Computed values

With transition-state theory on optB88-vdW//r2SCAN+rVV10, we obtain for the reaction MoCl5 → MoCl4* + Cl* at a full inhibitor layer of methanesulfonic acid (bound by MeSO3H → CH3SO3* + ½ H2; 5.6 per nm²), less one molecule per cell, on pristine TiN(100) (1.78 nm² slab cell, gas phase at 10 Pa) (remark: not checked against measurements; each molecule is taken to wait as the bound ion; from a constrained structure, not a true saddle; the adsorbed precursor is ionized, so this holds only at about one per cell; the product can fall back, so it assumes a further step that takes 1 s; with estimated vibrations) a log10 of the net rate per site in s⁻¹ at 250 °C, for this reaction in the absence of competing ones of -0.9, a log10 of the net rate per site in s⁻¹ at 400 °C, for this reaction in the absence of competing ones of -3.9 and a log10 of the net rate per site in s⁻¹ at 550 °C, for this reaction in the absence of competing ones of -5.9.
Calculations on the reaction Ru(EtCp)2 → C14H17Ru* + H* (by C-H scission; Ru(EtCp)2 = bis(ethylcyclopentadienyl)ruthenium) at a full inhibitor layer of phenol (bound by phenol → C6H5O* + ½ H2; 2.5 per nm²) on clean ruthenium (0001) surface (1.57 nm² supercell) with r2SCAN+rVV10 (remark: the inhibitors move aside, over an unknown barrier) yield a reacting C-H distance at the transition state of 1.57 angstrom, a reacting H-Ru distance at the transition state of 1.68 angstrom and a reacting C-Ru distance at the transition state of 3.26 angstrom.
With optB88-vdW//r2SCAN+rVV10, we obtain for the reaction Cl* + Si3H8 → H* + SiH(SiH3)2Cl on 2×1 reconstruction of the Si$_{0.5}$Ge$_{0.5}$ (100) surface terminated with one chlorine per dimerized atom (1.22 nm² supercell) (remark: not checked against measurements; one random arrangement of the alloy) a reaction energy with the products still adsorbed, referenced to the separated reactants of -0.67 eV, a reaction energy from the separated reactants to the separated products of -0.13 eV and an energy required to desorb the gaseous product of 0.54 eV.
With ωB97M-V//r2SCAN+rVV10, we obtain for H2 adsorbed on a full inhibitor layer of aniline (bound by aniline → C6H6N* + H*; 1.4 per nm²) on dried amorphous SiO$_{2}$ with 1.4 × 10¹⁴ free OH/cm² and strained, exposed surface Si (1.45 nm² supercell) (remark: r2SCAN+rVV10 missed its lab check on layers' densities and losses; one patch of a glass that a learned potential made; the slab has a lower form) an adsorption energy for molecular (undissociated) adsorption, negative if favorable of -0.08 eV.
Calculations on the reaction [C4H9S]* + Cu(hfac)2 → hfac* + [C4H9S]Cu(hfac)* (Cu(hfac)2 = bis(hexafluoroacetylacetonato)copper) at a full inhibitor layer of butanethiol (bound by BuSH → C4H9S* + ½ H2; 6.1 per nm²) on clean copper (111) surface (1.48 nm² slab cell, gas phase at 10 Pa) with transition-state theory on optB88-vdW//r2SCAN+rVV10 (remark: not checked against measurements; a higher saddle may lie on the way; a product has no bond to the surface, and might desorb; a surface atom is drawn up, over an unknown barrier; an inhibitor lifts off the surface, over an unknown barrier; from a constrained structure, not a true saddle; includes a rearrangement of the surface; the product can fall back, so it assumes a further step that takes 1 s; the top may be a constrained point on the way into the layer; with estimated vibrations) yield a log10 of the net rate per site in s⁻¹ at 150 °C, for this reaction in the absence of competing ones of -11.2, a log10 of the net rate per site in s⁻¹ at 250 °C, for this reaction in the absence of competing ones of -9.9 and a log10 of the net rate per site in s⁻¹ at 350 °C, for this reaction in the absence of competing ones of -10.5.
Calculations on H2 adsorbed on a full inhibitor layer of diethyl sulfide (bound by Et2S → C2H5S* + C2H5*; 2.7 per nm²) on clean tungsten (110) surface (1.48 nm² slab cell, gas phase at 10 Pa) with transition-state theory on optB88-vdW//r2SCAN+rVV10 (remark: r2SCAN+rVV10 missed its lab check on layers' densities and losses; the reference surface relaxed to a lower form) yield a log10 of the equilibrium fractional coverage by the intact molecule at 250 °C, ignoring reactions of -5.8.
With transition-state theory on HSE06-D3(BJ)//r2SCAN+rVV10, we obtain for the reaction O-[C3H9Si]* + ZrCp(NMe2)3 → O-Zr(C5H5)(NMe2)2* + [C3H9Si]NMe2 (ZrCp(NMe2)3 = (cyclopentadienyl)tris(dimethylamido)zirconium) at a full inhibitor layer of (dimethylamino)trimethylsilane (bound by SiMe3(NMe2) + H* → SiC3H9* + C2H7N; 2.5 per nm²), less one molecule per cell, on a-HfO$_{2}$ with a surface OH coverage of 6.7 per nm² (1.19 nm² slab cell, gas phase at 10 Pa) (remark: not checked against measurements; from a constrained structure, not a true saddle; one patch of a glass that a learned potential made; with estimated vibrations) a log10 of the net rate per site in s⁻¹ at 150 °C, for this reaction in the absence of competing ones of -13.7, a log10 of the net rate per site in s⁻¹ at 250 °C, for this reaction in the absence of competing ones of -12.1 and a log10 of the net rate per site in s⁻¹ at 350 °C, for this reaction in the absence of competing ones of -11.1.
Calculations on H2 adsorbed on amorphous WO3 with 4.1 OH per nm² (a model of tungsten's native oxide), carrying the product of O-H* + Ru(EtCp)(dmpd) → O-Ru(EtCp)* + Hdmpd (1.46 nm² cell, gas at 10 Pa) with transition-state theory on rev-vdW-DF2//r2SCAN+rVV10 (remark: not checked against measurements; one patch of a glass that a learned potential made; the precursor's own reaction is doubtful) yield a log10 of the equilibrium fractional coverage by the intact molecule at 250 °C, ignoring reactions of -7.6.